Calculations on Cl incorporated on the S sublattice (ClS) in cubic Zr2AgS4 (space group Fd-3m, No. 227) (1 in every 32 substituted) with r2SCAN-L yield a density of electronic states g(E) within roughly 0.4 eV on either side of the Fermi level of 0.432 states/eV per atom.
Calculations on Hg incorporated on the Al sublattice (HgAl) in hexagonal Al2C (space group P6_3/mmc, No. 194) (1 in every 36 substituted) with HSE06 yield a density of electronic states g(E) within roughly 0.4 eV on either side of the Fermi level of 0.075 states/eV per atom.